At the r2SCAN+rVV10 level, SrLaAgSeS₂ in Cmcm shows a field gradient Vzz (La) of 5.54 ×10²¹ V/m², a field gradient's asymmetry (La) of 0.61, a quadrupole coupling size (La) of 27.6 MHz, a highest NQR line (La) of 5.69 MHz, a field gradient Vzz (Se) of -10.3 ×10²¹ V/m² and a field gradient's asymmetry (Se) of 0.39. At the DFT (r2SCAN) level, Ag2NiGeS4 in P1 shows an elastic constant (C44) of 25.2 GPa, an elastic constant (C55) of 21.9 GPa, an elastic constant (C66) of 26.9 GPa, an elastic constant (C14) of -4.0 GPa, an elastic constant (C15) of -1.2 GPa and an elastic constant (C16) of -0.9 GPa.